Calculated properties

gas-phase reaction between OsO4 and HCHO yielding the addition product OsO2(HCOO)(OH); ωB97X-D3(BJ); Os Hirshfeld charge (first reactant): 0.97 e; d(H–C) of the reacting bond in the second reactant: 1.12 angstrom; Mayer bond order of the second reactant's reacting hydrogen–carbon bond: 0.94